DFT results

compound  system  functional  remark  E_rel of the parent crystal (reference: bulk monoclinic P21/c) [meV per cation]
freestanding ZrO2 membrane with (100) faces and 8 cation layers, derived from the tetragonal P42/nmc polymorph  pristine surface, indexed using lattice parameters 3.6, 3.6 and 5.2 Å  one-shot HSE06 on r2SCAN+rVV10 orbitals and geometries  not checked against measurements  96.6
isolated slab with 16 metal-atom layers built from bulk ferroelectric Pca21 HfO2 in the (101) orientation  polar axis along c, clean surfaces, labeled by the as-cut polarization  LDA on r2SCAN+rVV10 geometries  not checked against measurements  48.6